DFT results

PBEsol on HSE06 geometries run on w-AlN, S_N–B_Al, charge 0, spin 1/2, about Cs symmetry, nucleus: S with 3 Al at 2.18 to 2.21 Å, part of the defect, 2.52 Å from the atom with the most spin (remark: this charge is never the stable one; the isotropic part lacks core polarization) finished: isotropic ³³S hyperfine coupling a = -0.54 MHz, axial ³³S hyperfine coupling b (A∥ = a + 2b) = 0.34 MHz
PBEsol on HSE06 geometries run on monoclinic HfO2 in P21/c, S on O's site next to S on O's site, charge +1, spin 1/2, on the O site with 3 Hf at a mean 2.08 Å and the O site with 3 Hf at a mean 2.08 Å, about C1 symmetry, nucleus: S with 3 Hf at 2.42 to 2.60 Å, 1 S at 2.54 Å and 4 O at 2.60 to 2.78 Å, part of the defect and with the most spin (remark: this charge is never the stable one; the isotropic part lacks core polarization) finished: isotropic ³³S hyperfine coupling a = 21.2 MHz, axial ³³S hyperfine coupling b (A∥ = a + 2b) = 47.9 MHz
r2SCAN on HSE06 geometries run on alpha-quartz SiO₂ in P3₂21, trigonal, S_O–B_Si, charge 0, spin 1/2, about C1 symmetry, nucleus: S with 1 Si at 2.09 Å, part of the defect and with the most spin (remark: the isotropic part lacks core polarization) finished: isotropic ³³S hyperfine coupling a = 39.8 MHz, axial ³³S hyperfine coupling b (A∥ = a + 2b) = 81.4 MHz
DD-PBE0 on HSE06 geometries run on c-BN, Vac_B–S_N, charge +1, spin 1/2, about Cs symmetry, nucleus: S with 3 B at 1.88 to 1.89 Å, part of the defect, 2.37 Å from the atom with the most spin (remark: may be spin-contaminated; the isotropic part lacks core polarization) finished: isotropic ³³S hyperfine coupling a = 60.2 MHz, axial ³³S hyperfine coupling b (A∥ = a + 2b) = 10.2 MHz